DFT results

At the DFT-HSE06 level, WAlO<sub>4</sub> (Pmmm) shows a density of states within about 0.4 eV of the Fermi level of 0.121 states/eV per atom. According to DFT-r2SCAN, Sn<sub>2</sub>BO<sub>3</sub>Br (P321) has a volume of 19 Å³/atom. According to DFT-r2SCAN, Sc3Ga2Al3P8 (Cmm2) (+1.6% biaxial strain in the (001) plane) has a lattice constant a of 8.040 Å, a lattice constant b of 8.044 Å, a lattice constant c of 11.27 Å, a density of 2.748 g/cm³, a mean distance to the nearest neighbour of 2.422 Å and a shortest distance from Al to its first shell of neighbours of 2.389 Å. According to DFT-r2SCAN, HfNb<sub>6</sub>C<sub>2</sub>N<sub>5</sub> (Imm2) has a longest distance from C to its first shell of neighbours of 2.238 Å. At the SevenNet-l3i5 (machine-learned potential) level, HfSi3Se8 (C2/m) (remark: without LO-TO splitting) shows a highest zone-center phonon of 364 cm-1. At the DFT-r2SCAN level, UO3 (P212121) (+1.8% shear strain between [100] and [010]) shows a static dielectric constant of 24. At the MS1 level, MoRuIrO<sub>6</sub> (P3m1) (remark: doubtful: it includes the strain energy of another functional's geometry) shows a formation energy of -1.0 eV/atom. According to DFT-PBEsol, Hf<sub>4</sub>CuAu<sub>3</sub>Ge<sub>8</sub> (I-42m) has a volume of 17 Å³/atom.